Calculated properties

formula; functional; length of the breaking Pt-C bond in the transition state [Å]; imaginary frequency of the transition state (magnitude, rigid slab) [cm^-1]; net QTAIM charge on the adsorbate in the transition state [e]; E_ZPE(TS) − E_ZPE(IS) [eV]
the reaction PtO(Cp)* → PtO* + (Cp)* on Pt(111); rev-vdW-DF2; 2.61; 123; -0.21; -0.03